Q: What does MACE-MPA-0 (machine-learned potential) give for IrAgCu2 (space group P2/m)?
A: The bulk modulus is 161 GPa.

Task: estimate the r2SCAN meta-GGA result for MnCo2Pt9 (space group P4/mmm).
Answer: bulk modulus 239 GPa

Q: What does GGA-PBEsol give for monoclinic BiCuTe (space group C2/c, #15)?
A: The bulk modulus is 44 GPa.

Q: What does rev-vdW-DF2 give for monoclinic HfS3SeSn (space group Pm, #6)?
A: The bulk modulus is 33 GPa.